Vacancy-trapped bromine in Rh (Fm3̄m, cubic) (vacancies in equilibrium, under 1 bar each of HBr and H2, if no compound forms) was studied in r²SCAN+rVV10 on rescaled r²SCAN geometries (remark: not checked against measurements), where its log₁₀ ceq (dissolved Br atoms per host atom, T = 100 °C) equals -48.9, its log₁₀ ceq (dissolved Br atoms per host atom, T = 400 °C) equals -28.9 and its log₁₀ ceq (dissolved Br atoms per host atom, T = 800 °C) equals -19.5. The point defect Brᵢ in AlNi (Pm3̄m, cubic) (under 1 bar each of HBr and H2, if no compound forms) was studied in PBEsol on rescaled r²SCAN geometries (remark: not checked against measurements; the small cell strains the interstitial, raising its energy), where its log₁₀ ceq (dissolved Br atoms per host atom, T = 100 °C) equals -106.7, its log₁₀ ceq (dissolved Br atoms per host atom, T = 400 °C) equals -61.2 and its log₁₀ ceq (dissolved Br atoms per host atom, T = 800 °C) equals -40.1.